Computed values

Compound & System & Theory & Remark & Transition level below conduction band (+1/-1) [eV] \\
\hline
Cl on O's site in amorphous InGaZnO4 & at an O site originally bonded to Zn at 1.97 Å, Ga at 2.01 Å, In at 2.11 Å, In at 2.54 Å & HSE06 & a learned potential made the glass; not checked against measurements; one site in one model; includes a lasting rearrangement of the glass & -0.81 \\